transition-state theory on rev-vdW-DF2//r2SCAN+rVV10 gives the reaction [C6H5S]* + Mo(CO)6 → [C6H5S]Mo(CO)5* + CO at a full inhibitor layer of benzenethiol (bound by PhSH → C6H5S* + ½ H2; 2.8 per nm²), less one molecule per cell, on clean (100)-oriented TiN surface (1.78 nm² cell, gas at 10 Pa) (remark: not checked against measurements; its electronic state is in doubt; with estimated vibrations) a log10 of the net rate per site in s⁻¹ at 150 °C, ignoring competing reactions of -8.6, a log10 of the net rate per site in s⁻¹ at 250 °C, ignoring competing reactions of -7.3 and a log10 of the net rate per site in s⁻¹ at 350 °C, ignoring competing reactions of -6.4.

r2SCAN+rVV10 gives the reaction Hf(NMe2)4 → C8H23HfN4* + H* (by C-H scission, on the surface's metal atoms; Hf(NMe2)4 = tetrakis(dimethylamido)hafnium) at a full inhibitor layer of aniline (bound by aniline → C6H6N* + ½ H2; 4.0 per nm²), less one molecule per cell, on (2×2)-O/Ru(0001) with 1/4 ML of O at hcp sites (1.76 nm² cell) a C–H distance of the forming or breaking bond in the activated complex of 1.82 Å, a H–Ru distance of the forming or breaking bond in the activated complex of 1.76 Å and a C–Ru distance of the forming or breaking bond in the activated complex of 2.74 Å.

r2SCAN+rVV10 predicts that GeCl4 adsorbed on amorphous HfO2 with 6.7 OH per nm² (1.19 nm² cell) (remark: one patch of a glass that a learned potential made) has a minimum interatomic distance between Ge of the adsorbed molecule and O of the substrate surface of 1.92 Å, a minimum interatomic distance between Cl of the adsorbed molecule and Hf of the substrate surface of 2.71 Å, a minimum interatomic distance between Cl of the adsorbed molecule and H of the substrate surface of 2.21 Å, a maximum fractional increase in the molecule's Ge-Cl bond length upon adsorption of 12 % and a Q_Bader(adsorbate) of -0.20 e.

transition-state theory on optB88-vdW//r2SCAN+rVV10 predicts that MoCl5 adsorbed on a full inhibitor layer of benzoic acid (bound by PhCOOH → C7H5O2* + ½ H2; 2.0 per nm²) on clean Mo(110) (1.54 nm² cell, gas at 10 Pa) (remark: not checked against measurements; with estimated vibrations) has a log10 of the fractional coverage of physisorbed or chemisorbed intact molecules in equilibrium with the gas at 400 °C, not counting reactions of 0.0.